| Formula | Symmetry | Case | Method | Surface energy [J/m2] |
|---|---|---|---|---|
| NbVO5(010) slab | P21/m, No. 11 | 3.7 Å film | HSE | 0.51 |